Simulation summary

| formula | symmetry | theory | bulk modulus [GPa] |
|---|---|---|---|
| Be13Gd | Fm-3c | r2SCAN | 112 |
| C10H13ClO2 | P21 | r2SCAN+rVV10 | 12 |
| InPtMgSc | F-43m | r2SCAN | 99 |
| Sr6YGaB6O18 | R-3 | r2SCAN | 91 |
| C18H38N4O7 | C2 | r2SCAN+rVV10 | 13 |
| TiNiCuIn | F-43m | r2SCAN | 150 |
| AuPt2Ba3 | Cmmm | r2SCAN | 46 |
| Hf6C2N3 | P-31m | r2SCAN | 227 |
| Ga2Ag2La | I4/mmm | r2SCAN | 83 |
| SnBi4Se7 | P-3m1 | r2SCAN+rVV10 | 36 |
| GaNi2Ti2Sb | I-42d | r2SCAN | 143 |
| ScSeS | C2/m | r2SCAN | 46 |
| ZnCuPdMg3Y3 | P-6 | r2SCAN | 64 |
| InAu6Ag | Amm2 | r2SCAN | 134 |
| AgXe2F10P | I4/mcm | r2SCAN+rVV10 | 37 |
| CrO5P | P-1 | r2SCAN+U | 52 |
| Ga2GeSe | I-42d | r2SCAN | 60 |
| Zn2ZrSb | I-4m2 | r2SCAN | 101 |
| AlTa4B | P4/mcc | r2SCAN | 215 |
| CuCoLaSi2 | I-4m2 | r2SCAN | 114 |
| NaGeSbO5 | C2/c | r2SCAN | 104 |
| NbRhIr4 | Cmmm | r2SCAN | 330 |
| Cr2Ge2O7 | C2/m | r2SCAN+U | 175 |
| Y2LaBa3Te6 | C2/m | r2SCAN+rVV10 | 47 |
| Ir4Ca2GeAs3 | P-4m2 | r2SCAN | 152 |
| GaSr3Na3P4 | P6_3mc | r2SCAN+rVV10 | 42 |
| CrInO4 | Cmcm | r2SCAN+U | 82 |
| Ir3MnCa2Ge4 | P-4m2 | r2SCAN | 124 |
| Ba4N2F | R-3m | r2SCAN+rVV10 | 30 |
| IrLaO3 | Pnma | r2SCAN | 202 |
| Ba2GeAs2 | P21/c | r2SCAN+rVV10 | 39 |
| Li4WO5 | P-1 | r2SCAN | 94 |